Formula  Space group  Method  Electron-phonon coupling λ with 0.05 electrons per atom in r2SCAN  Logarithmic mean energy of the phonons that couple with 0.05 electrons per atom in r2SCAN [meV]  Superconducting temperature by anisotropic theory with 0.05 electrons per atom in r2SCAN [K]  Superconducting temperature with 0.05 electrons per atom in r2SCAN [K]
Al₈ZrC₇  R3̄m  r2SCAN  0.35  32.9  5.0  0.6